Simulation summary

crystal  space group  theory  formation energy from the elements [eV atom⁻¹]
B14ClMg6O29P  No. 196  r2SCAN  -2.69